First-principles data

PBEsol run on Lu2O7Si2 (space group C2/m, No. 12), hafnium replacing lutetium (Hf_Lu), substitution level 1/6 finished: substitution energy = 2.72 eV
PET-OMat-S (machine-learned potential) run on In3Zn2 (space group P63/mmc, No. 194), aluminum replacing indium (Al_In) (10-fold site), substitution level 1/18 finished: substitution energy = 0.26 eV
r²SCAN run on AlAsGaN (space group P2221, No. 17), antimony replacing arsenic (Sb_As), substitution level 1/8 finished: substitution energy = 1.75 eV
PBEsol run on BaZn2GeSi (space group I4mm), Sr substituting for Ba, 1 in 5 finished: substitution energy = 0.14 eV
MACE-MPA-0 (machine-learned potential) run on InLaMgZn2 (space group I-4m2, No. 119), lead replacing indium (Pb_In), substitution level 1/5 finished: substitution energy = 0.21 eV
r²SCAN run on Fe4Mn2Ni5Pd (space group P2/m, No. 10), chromium replacing manganese (Cr_Mn), substitution level 1/4 (remark: doubtful) finished: substitution energy = 0.79 eV
r²SCAN run on ordered Rb1.5Na0.5WO4 (space group P-3m1, No. 164), hydrogen replacing oxygen (H_O) (2-fold site), substitution level 1/16 finished: substitution energy = 5.15 eV
PBEsol run on GaGeMn (space group P4/nmm, No. 129), lead replacing gallium (Pb_Ga), substitution level 1/8 finished: substitution energy = 1.73 eV
LDA run on Hg2S2SeZn (space group Cm, No. 8), phosphorus replacing sulfur (P_S) (site 4 of 4), substitution level 1/12 (remark: doubtful: it includes the strain energy of another functional's geometry) finished: substitution energy = 1.78 eV
PBEsol run on Ag2AlCu (space group P4mm, No. 99), tin replacing aluminum (Sn_Al), substitution level 1/8 finished: substitution energy = 0.93 eV
HSE06 run on Ni6CuIn5 (space group P-6m2), Cd substituting for In (site 2 of 4), 1 in 15 finished: substitution energy = 0.57 eV
HSE06 run on Co5RuTa2 (space group Cmmm, No. 65), nickel replacing ruthenium (Ni_Ru), substitution level 1/4 finished: substitution energy = -0.05 eV
HSE06+D3(BJ) run on MoS3SeTa (space group R3m, No. 160), arsenic replacing selenium (As_Se), substitution level 1/4 (remark: doubtful: it includes the strain energy of another functional's geometry) finished: substitution energy = 1.69 eV
rev-vdW-DF2 run on SrPd2GeP (space group I4mm), Pt substituting for Pd, 1 in 10 (remark: doubtful: it includes the strain energy of another functional's geometry) finished: substitution energy = -0.05 eV
HSE06 run on ordered Mg0.4Cd0.4Hg0.2Te (space group Cm, No. 8), iodine replacing tellurium (I_Te) (next to 2 Hg and 2 Mg), substitution level 1/15 finished: substitution energy = 0.82 eV
PBEsol run on SrCu2O3 (space group Cmmm), Ta substituting for Sr, 1 in 6 finished: substitution energy = 0.96 eV
r²SCAN run on Ni6GeTe2 (space group I4mm), S substituting for Te (8-fold site), 1 in 8 finished: substitution energy = -0.34 eV
TPSS run on In5Ga2P7 (space group P1), Pb substituting for In (site 3 of 5), 1 in 10 (remark: doubtful: it includes the strain energy of another functional's geometry) finished: substitution energy = 1.52 eV
r²SCAN run on RaI4 (space group P-1), Te substituting for I (site 2 of 4), 1 in 24 (remark: doubtful: the cells may differ in a second way, such as a distortion that only some of them made, so their differences needn't come from the stated change) finished: substitution energy = 1.51 eV
LDA run on IrSrZn2 (space group P63/mmc, No. 194), lithium replacing zinc (Li_Zn), substitution level 1/16 (remark: doubtful: it includes the strain energy of another functional's geometry) finished: substitution energy = 0.36 eV
PET-OMat-S (machine-learned potential) run on LaRu2In2B (space group P4/mmm), Ga substituting for B, 1 in 4 finished: substitution energy = -0.07 eV
rev-vdW-DF2 run on S4V5 (space group I4/m, No. 87), iodine replacing sulfur (I_S), substitution level 1/12 (remark: doubtful: it includes the strain energy of another functional's geometry) finished: substitution energy = 3.04 eV
HSE06 run on InPdSr (space group Pnma, No. 62), platinum replacing palladium (Pt_Pd), substitution level 1/8 (remark: doubtful: it includes the strain energy of another functional's geometry) finished: substitution energy = -0.30 eV
MACE-MPA-0 (machine-learned potential) run on MgMoN2 (space group P63/mmc), Er substituting for Mo, 1 in 8 finished: substitution energy = -0.72 eV